| crystal | space group | method | result |
|---|---|---|---|
| tetragonal La-Mg-Pt-Al compound LaMgPt2Al | I-4m2, no. 119 | DFT-r2SCAN | nearest-neighbour Mg–Pt distance 2.60 Å; nearest-neighbour Pt–Al distance 2.60 Å; nearest-neighbour La–Pt distance 3.24 Å |
| monoclinic SrRh3Sb2 (strontium rhodium antimonide) | C2/m, no. 12 | DFT-r2SCAN | nearest-neighbour Rh–Sb distance 2.53 Å; nearest-neighbour Sr–Sb distance 3.21 Å |
| tetragonal Mg-Pt-Zn compound MgPtZn2 | I4/mmm, no. 139 | DFT-r2SCAN | nearest-neighbour Mg–Pt distance 2.71 Å; distance between nearest zinc atoms 2.71 Å |
| tetragonal Sc-Cu compound ScCu12 | I4/mmm, no. 139 | DFT-r2SCAN | distance between nearest copper atoms 2.37 Å; nearest-neighbour Sc–Cu distance 2.93 Å |
| rhombohedral Ag2 C2 O6 Zn1 | R-3, no. 148 | DFT-r2SCAN | nearest-neighbour C–O distance 1.29 Å; nearest-neighbour Zn–O distance 2.09 Å; nearest-neighbour Ag–O distance 2.38 Å |
| rhombohedral La-Rh-Ag compound La2RhAg | R-3m, no. 166 | DFT-r2SCAN | nearest-neighbour La–Rh distance 2.89 Å; nearest-neighbour La–Ag distance 3.26 Å |
| tetragonal CaRuSb2 (calcium ruthenium antimonide) | P4/nmm, no. 129 | DFT-r2SCAN | nearest-neighbour Ru–Sb distance 2.59 Å; distance between nearest antimony atoms 3.09 Å; nearest-neighbour Ca–Sb distance 3.29 Å |
| tetragonal HfTi2AuN (hafnium titanium gold nitride) | P4/mmm, no. 123 | DFT-r2SCAN | nearest-neighbour Ti–N distance 2.06 Å; nearest-neighbour Hf–N distance 2.21 Å; nearest-neighbour Hf–Au distance 2.91 Å |
| monoclinic Hf2Ti3Si4 (hafnium titanium silicide) | P21/c, no. 14 | DFT-r2SCAN | distance between nearest silicon atoms 2.40 Å; nearest-neighbour Ti–Si distance 2.50 Å; nearest-neighbour Hf–Si distance 2.70 Å |
| orthorhombic Sc-Rh-Cu-Al compound Sc2RhCuAl4 | Amm2, no. 38 | DFT-r2SCAN | nearest-neighbour Cu–Al distance 2.47 Å; nearest-neighbour Rh–Al distance 2.51 Å; nearest-neighbour Sc–Rh distance 2.69 Å; nearest-neighbour Sc–Cu distance 2.71 Å |
| monoclinic Ac2 Au1 O1 P2 | C2/m, no. 12 | DFT-r2SCAN | distance between nearest phosphorus atoms 2.24 Å; nearest-neighbour Au–P distance 2.44 Å; nearest-neighbour Ac–O distance 2.50 Å |
| Li3NpTi2S6 | P-1 | DFT-r2SCAN | nearest-neighbour Ti–S distance 2.47 Å; nearest-neighbour Li–S distance 2.53 Å; nearest-neighbour Np–S distance 2.70 Å |
| monoclinic C17H18O2 | P21, no. 4 | r2SCAN+rVV10 | nearest-neighbour C–H distance 1.08 Å; nearest-neighbour C–O distance 1.21 Å; distance between nearest carbon atoms 1.34 Å |
| orthorhombic Mg-Au-Sn compound Mg6AuSn2 | Immm, no. 71 | DFT-r2SCAN | nearest-neighbour Mg–Au distance 2.74 Å; nearest-neighbour Mg–Sn distance 2.92 Å |
| monoclinic S1 Sb1 Te2 Y4 | P2/m, no. 10 | r2SCAN+rVV10 | nearest-neighbour Y–S distance 2.78 Å; nearest-neighbour Y–Sb distance 2.97 Å; nearest-neighbour Y–Te distance 3.05 Å |
| trigonal Br6 Ge1 Tl1 V1 | P312, no. 149 | r2SCAN+U+rVV10 | nearest-neighbour V–Br distance 2.56 Å; nearest-neighbour Ge–Br distance 2.76 Å; nearest-neighbour Tl–Br distance 3.23 Å |